First-principles data

Ru2AgGa4 (I4/mmm) / GGA-PBEsol / formation energy from the elements -0.1 eV per atom
Mg3TaIr4 (P4/mmm) / GGA-PBEsol / DOS near E$_{F}$ (about ±0.2 eV) 0.205 states/eV per atom / G$_{H}$ 101.4 GPa / Hill-averaged Young's modulus 258.4 GPa / stiffness matrix element C11 350.4 GPa / stiffness matrix element C12 94.81 GPa / stiffness matrix element C13 140.0 GPa